Computed values

a-InGaZnO (In:Ga:Zn = 3:2:1) with one O atom replaced by N, O site coordinated by one Ga (1.89 Å), one Zn (1.94 Å) and two In (2.18, 2.49 Å) in the pristine host, Fermi level at CBM, relative to ½N2 and ½O2 | r2SCAN (remark: a learned potential made the glass; not checked against measurements, and a related check on crystals missed; one site in one model) | charged-state formation energy (q = +1) 5.61 eV | charged-state formation energy (q = -1) 4.08 eV
MoCl adsorbed on Mo(110) precovered with 14.3 Si per nm², 1.12 nm² cell | r²SCAN+rVV10//rev-vdW-DF2 (remark: the same calculation in rev-vdW-DF2 missed its lab check on clean surfaces; the surface itself rearranges) | reaction energy of formation from solid molybdenum, gaseous HCl and gaseous H2 -1.24 eV | shift in adsorption energy vs. the clean surface (positive if weaker) -0.43 eV
NH2 adsorbed on Pt(111) | RPBE//rev-vdW-DF2 (remark: the same calculation in rev-vdW-DF2 missed its lab check) | energy of formation from NH3(g) and H2(g) 0.44 eV
one Cl atom replacing one O atom in amorphous Ga-Zn oxide (Ga:Zn atomic ratio 5:1), at an O site with original Ga–O bonds of 1.90 and 1.92 Å and Zn–O bonds of 2.01 and 2.12 Å, EF at the CBM, referenced to ½Cl2 and ½O2 | HISS (remark: a learned potential made the glass; not checked against measurements; one site in one model) | charged-state formation energy (q = +1) 3.92 eV | charged-state formation energy (q = -1) 3.40 eV
F on O's site in amorphous InGaZnO4 (cooled at 270 K/ps), at an O site originally bonded to Ga at 1.88 Å, In at 2.08 Å, Zn at 2.28 Å, In at 2.36 Å, Fermi level at the conduction band minimum, against ½F2 and ½O2 | HISS (remark: a learned potential made the glass; not checked against measurements; one site in one model) | charged-state formation energy (q = +1) -0.47 eV
AlCl4 on Al-terminated RuAl(100) | r²SCAN+rVV10//rev-vdW-DF2 (remark: the same calculation in rev-vdW-DF2 missed its lab check) | reaction energy of formation from solid aluminum, gaseous HCl and gaseous H2 -7.83 eV
SiH2I adsorbed on the silicon-terminated (112) face of tetragonal MoSi2 already carrying 16.9 silicon adatoms per square nanometer, simulation cell of 1.24 nm² in the surface plane | rev-vdW-DF2 (remark: this method missed its lab check on clean surfaces; the surface itself rearranges; the layer rearranges into a lower form than its reference; the layer has a lower arrangement that the search missed) | formation energy relative to SiH4(g), HI(g) and H2(g) -1.81 eV | shift in adsorption energy vs. the clean surface (positive if weaker) -0.09 eV
Si vacancy near the interface of SiO2 on 4H-SiC(11-20), 0.7 Å into the 4H-SiC from interface 2, at a site bonded to 3 C + 1 O, Fermi level at the VBM of 4H-SiC, against Si | HISS (remark: one site in one model; the defect moves or rebonds away from this site; includes a wider rearrangement of the stack; not checked against measurements) | ΔHf (q = +1) 1.55 eV
a Si vacancy near the interface of HfO2 on Si(001), 3.1 Å into the Si from interface 1, the upper (001) face of Si against HfO2, at a site bonded to 4 Si, Fermi level at the VBM of Si, against Si | r2SCAN (remark: one site in one model; includes a wider rearrangement of the stack; not converged with the cell's size; not checked against measurements) | ΔHf (q = +2) 2.48 eV
CHCHCHCC on Si-terminated NbSi2(10-12) | optB88-vdW//rev-vdW-DF2 (remark: the same calculation in rev-vdW-DF2 missed its lab check) | energy of formation from CH4(g) and H2(g) 5.04 eV
Mo/N-terminated β-Mo2N(001) with adsorbed Mo(NH)F5 | rev-vdW-DF2 (remark: this method missed its lab check) | formation energy referenced to solid Mo and gas-phase HF, NH3 and H2 -4.98 eV
CH3CH2CH2CH adsorbed on Sc/Si-terminated ScSi(010) (axes c < a < b) | RPBE//rev-vdW-DF2 (remark: the same calculation in rev-vdW-DF2 missed its lab check; the program warned about an electronic state) | energy of formation from CH4(g) and H2(g) 4.23 eV
a-In-Ga-O (In:Ga = 1:1) containing an F_i defect, at a site where it rests at charge -1 as a fluoride ion, with F bonded to In at 2.14 Å, Fermi level at the conduction band minimum, against ½F2 | DD-PBE0 (remark: a learned potential made the glass; not checked against measurements; one site in one model) | charged-state formation energy (q = -1) -3.48 eV
Al(CH2CHCH2)I adsorbed on IrAl(110) exposing both Al and Ir atoms | RPBE//rev-vdW-DF2 (remark: the same calculation in rev-vdW-DF2 missed its lab check) | formation energy referenced to solid Al and gas-phase CH4, HI and H2 0.93 eV
interstitial O in amorphous In-Ga-Zn oxide (In:Ga:Zn = 4:2:3), at a site where it rests at charge 0 as a peroxide ion, with O bonded to Ga at 1.89 Å, Zn at 2.09 Å, and O bonded to Ga at 2.05 Å, Zn at 2.25 Å, In at 2.40 Å, Fermi level at the conduction band minimum, against ½O2 | HISS (remark: a learned potential made the glass; not checked against measurements, and a related check on crystals missed; a single hole may be bound too weakly; one site in one model) | charged-state formation energy (q = -1) 0.61 eV
SiHCl2 adsorbed on Si-terminated Mo5Si3(110) | RPBE//rev-vdW-DF2 (remark: the same calculation in rev-vdW-DF2 missed its lab check) | formation energy relative to HCl(g), SiH4(g) and H2(g) -2.23 eV